{"formula": "freestanding (010)-oriented HfO2 thin film 6 cation layers thick, cut from the ferroelectric orthorhombic Pca2_1 phase", "case": "polar axis c, with 1 × (O added as a peroxide) on each face per 26 Å² cell", "xc": "r2SCAN on r2SCAN+rVV10 geometries", "remark": "not checked against measurements", "γ_surf (mean of both faces, relative to the crystal and free O2 at 0 K) [J/m^2]": 2.12, "energy measured from the monoclinic (P21/c) bulk and a reservoir of free O2 at 0 K [meV per cation]": 643.5, "bulk energy difference ΔE, parent phase minus monoclinic (P21/c) phase [meV per cation]": 61.7, "peroxide formation energy per added O, referenced to the clean slab and O2 (negative = exothermic) [eV]": 0.073, "size of the vacuum-level shift from one face to the other [eV]": 0.00}
{"formula": "m-ZrO2 (-111) slab in vacuum (P21/c, 4 cation layers)", "case": "bare", "xc": "r2SCAN on r2SCAN+rVV10 geometries", "remark": "not checked against measurements", "γ_surf (mean of both faces) [J/m^2]": 1.14, "relative energy ΔE referenced to monoclinic P21/c bulk [meV per cation]": 394.3, "size of the vacuum-level shift from one face to the other [eV]": 0.00}
{"formula": "m-Hf0.5Zr0.5O2 (100) slab in vacuum (P21/c, 6 cation layers)", "case": "Hf and Zr in alternate planes, at +1.5% biaxial strain, bare", "xc": "HSE06 on r2SCAN+rVV10 geometries", "remark": "not checked against measurements", "γ_surf (mean of both faces, relative to the equally strained crystal) [J/m^2]": 1.66, "total energy referenced to the zero-strain bulk monoclinic phase (space group P21/c) [meV per cation]": 508.1, "ΔE_bulk of the parent crystal at the same strain vs. the strain-free m-phase (P21/c) [meV per cation]": 19.8, "size of the vacuum-level shift from one face to the other [eV]": 0.00}